With r2SCAN meta-GGA, we obtain for ZrTiN2 (space group P3m1) a ΔH_f of -1.93 eV/atom.
With r2SCAN meta-GGA, we obtain for a two-dimensional (2D) nanosheet of Hf3SnS8 (remark: doubtful: it includes the strain energy of another functional's geometry) a ΔH_f of -1.44 eV/atom.
With GGA-PBE, we obtain for AlNbO4 (space group P-4m2) a ΔH_f of -2.65 eV/atom.
With GGA-PBEsol, we obtain for PdSeS (space group Pca2_1) (remark: doubtful: it includes the strain energy of another functional's geometry) a ΔH_f of -0.29 eV/atom.
With TPSS, we obtain for a sheet of Mo3S5Se (remark: doubtful: it includes the strain energy of another functional's geometry) a ΔH_f of -0.84 eV/atom.
With GGA-PBE, we obtain for TiMoSi2 (space group Pmm2) (remark: doubtful: it includes the strain energy of another functional's geometry) a ΔH_f of -0.38 eV/atom.
With rVV10, we obtain for a sheet of PdTaNbS6 (remark: doubtful: it includes the strain energy of another functional's geometry) a ΔH_f of -0.77 eV/atom.
With PET-OMat-S (machine-learned potential), we obtain for Mn3PtCo2Sb3 (space group P3m1) a ΔH_f of -0.19 eV/atom.
Calculations on InCuNiSn (space group F-43m) with GGA-PBE yield a ΔH_f of 0.43 eV/atom.
With GGA-PBE, we obtain for Ti4AlC2Sn (space group P-6m2) (remark: doubtful: it includes the strain energy of another functional's geometry) a ΔH_f of -0.74 eV/atom.
With AM05, we obtain for Pt2Co2SiGe3 (space group Pm) (remark: doubtful: it includes the strain energy of another functional's geometry) a ΔH_f of -0.52 eV/atom.
With GGA-PBE, we obtain for Li2MgIn (space group Fm-3m) a ΔH_f of -0.24 eV/atom.
Calculations on GeBi3SbSe7 (space group P3m1) with optB88-vdW yield a ΔH_f of -0.36 eV/atom.
Calculations on W2SiGe (space group Pmmm) with GGA-PBE yield a ΔH_f of 0.36 eV/atom.
Calculations on MnNiF4 (space group Cmmm) with GGA-PBEsol yield a ΔH_f of -1.98 eV/atom.
With BLYP, we obtain for Y2BiTaO7 (space group Imma) (remark: doubtful: it includes the strain energy of another functional's geometry) a ΔH_f of -2.98 eV/atom.
With GGA-PBE, we obtain for AuAlO2 (space group R-3m) a ΔH_f of -1.89 eV/atom.
With LAK, we obtain for MnPtNi6 (space group P4/mmm) (remark: doubtful: it includes the strain energy of another functional's geometry) a ΔH_f of -0.10 eV/atom.
With r2SCAN+rVV10, we obtain for HfZr3O8 (space group P-4m2) a ΔH_f of -3.87 eV/atom.
Calculations on LaTaO4 (space group P-4m2) with GGA-PBE yield a ΔH_f of -2.88 eV/atom.
With GGA-PBEsol, we obtain for GeZnO2 (space group Pmc2_1) a ΔH_f of -1.32 eV/atom.
Calculations on Zn8S4Se3Te (space group P3m1) with GGA-PBE yield a ΔH_f of -0.69 eV/atom.
With GGA-PBE, we obtain for Co2Ni2Cu (space group R-3m) (remark: doubtful: it includes the strain energy of another functional's geometry) a ΔH_f of 0.07 eV/atom.
Calculations on Zr3Mo3C2N4 (space group P3m1) with MS2 (remark: doubtful: it includes the strain energy of another functional's geometry) yield a ΔH_f of -0.65 eV/atom.